Calculated properties

adsorbate-free Cu(111), O atom (bonded to H and P; one of 2 alike) of intact adsorbed BuPO3H2, 0.67 nm⁻² coverage | PBEsol ΔSCF on r²SCAN+rVV10 geometries (remark: its lab check passed, but had no case like this) | core-level O 1s binding energy (from the Fermi level, calibrated to one measured line): 532.91 eV